Simulation summary

Al5CuNi2Ti2 in P4/mbm, (100) slab, 4.3-Å-thick slab by DFT (r2SCAN) => E_surf 2.06 J m⁻²
Co2HfSc in P4/mmm, (110) slab, 6.6-Å-thick slab by DFT (PBEsol) => E_surf 1.96 J m⁻²
Mo6Ta5Zr in Immm, (001) slab, 20.4-Å-thick slab by DFT (PBEsol) => E_surf 2.95 J m⁻²
RuV8 in I4/mmm, (110) slab, 18.8-Å-thick slab by MS-PBEl (remark: doubtful: it includes the strain energy of another functional's geometry) => E_surf 2.92 J m⁻²
CuNiCo2 in I-4m2, (100) slab, 3.5-Å-thick slab by MACE-MPA-0 (machine-learned potential) => E_surf 2.03 J m⁻²
C14 Cr2Nb, (10-10) slab, 8.4-Å-thick slab by DFT (r2SCAN) => E_surf 3.10 J m⁻²
VTi2Si3 in Amm2, (010) slab, 7.5-Å-thick slab by DFT (r2SCAN) (remark: doubtful: it includes the strain energy of another functional's geometry) => E_surf 2.17 J m⁻²
NiFe5 in C2/m, (010) slab, 7.3-Å-thick slab by hybrid DFT (HSE06) (remark: not the ground state; doubtful: it includes the strain energy of another functional's geometry) => E_surf 0.84 J m⁻²
NiTa2Ge in P2_1/m, (100) slab, 9.6-Å-thick slab by r2SCAN+rVV10 => E_surf 2.88 J m⁻²
Ir8V in I4/mmm, (100) slab, 8.1-Å-thick slab by HSEsol (remark: doubtful: it includes the strain energy of another functional's geometry) => E_surf 3.65 J m⁻²
Ag2V3 in I4/mmm, (110) slab, 8.5-Å-thick slab by BLYP (remark: doubtful: it includes the strain energy of another functional's geometry) => E_surf 1.29 J m⁻²
ordered Mg0.4Hg0.2Zn0.4Se in R3m, (11-20) slab, 4.1-Å-thick slab by HSE03 (remark: doubtful: it includes the strain energy of another functional's geometry) => E_surf 0.26 J m⁻²
PtSrSb in P-6m2, (11-20) slab, 4.5-Å-thick slab by MS-B86bl (remark: doubtful: it includes the strain energy of another functional's geometry) => E_surf 0.69 J m⁻²
Rh5VTi6 in Cmmm, (010) slab, 19.3-Å-thick slab by r2SCAN+SOC (remark: doubtful: it includes the strain energy of another functional's geometry) => E_surf 1.96 J m⁻²
LaSrGe4 in I-4m2, (100) slab, 4.5-Å-thick slab by hybrid DFT (HSE06) (remark: doubtful: it includes the strain energy of another functional's geometry) => E_surf 0.78 J m⁻²
uranium oxyselenide in P4/nmm, (100) slab, 3.8-Å-thick slab by DFT (r2SCAN) (remark: doubtful: it includes the strain energy of another functional's geometry) => E_surf 0.35 J m⁻²
Mn5V4Nb in P4/mmm, (101) slab, 11.3-Å-thick slab by DFT (r2SCAN) (remark: doubtful: the cells may be in different spin or electronic states, so their differences needn't come from the stated change) => E_surf 3.57 J m⁻²
BiIn2Au2 in Cmc2_1, (100) slab, 6.4-Å-thick slab by DFT (PBEsol) => E_surf 0.63 J m⁻²
Zn2Ba2PAsO in Cm, (010) slab, 6.1-Å-thick slab by DFT (PBEsol) => E_surf 0.84 J m⁻²
Se in Pm-3m, (111) surface, 16.1 Å film by DFT (PBEsol) => E_surf 0.54 J m⁻² [experiment: Se (P3121): mean surface energy 0.291 J/m² (sessile drop)]
AgSn2Sb in R-3m, (11-20) surface, 4.2 Å film by DFT (PBEsol) => E_surf 0.48 J m⁻²
HfCuGe2 in P4/nmm, (100) surface, 5.6 Å film by HISS+SOC (remark: doubtful: it includes the strain energy of another functional's geometry) => E_surf 1.99 J m⁻²
WV3 in Fm-3m, (110) slab, 8.5-Å-thick slab by DFT (r2SCAN) => E_surf 2.84 J m⁻²
In2Ag6Au3 in C2/m, (001) slab, 10.1-Å-thick slab by DFT (r2SCAN) => E_surf 0.93 J m⁻²
ScInS2 in R-3m, (11-20) surface, 3.7 Å film by DFT (r2SCAN) => E_surf 0.45 J m⁻²
AlGa2B2As5 in Cm, (010) slab, 3.7-Å-thick slab by DFT (r2SCAN) => E_surf 0.60 J m⁻²
AlV2N in P6_3/mmc, (11-20) slab, 5.7-Å-thick slab by PET-OMat-S (machine-learned potential) => E_surf 2.30 J m⁻²
In3Cu2Y3 in P-62m, (10-10) slab, 12.9-Å-thick slab by HSE03 (remark: doubtful: it includes the strain energy of another functional's geometry) => E_surf 1.32 J m⁻²
Pd2WNbSi2 in P2_1/m, (010) slab, 5.5-Å-thick slab by TM (remark: doubtful: it includes the strain energy of another functional's geometry) => E_surf 2.68 J m⁻²
Pd2ScY in P4/mmm, (110) slab, 9.5-Å-thick slab by r2SCAN+rVV10 (remark: doubtful: it includes the strain energy of another functional's geometry) => E_surf 1.31 J m⁻²
Ag3Au2 in Immm, (001) slab, 21.5-Å-thick slab by DFT (LDA) (remark: doubtful: it includes the strain energy of another functional's geometry) => E_surf 1.29 J m⁻²
Sn3Ba in P6_3/mmc, (0001) slab, 10.8-Å-thick slab by PET-OMAD-S (machine-learned potential) => E_surf 0.36 J m⁻²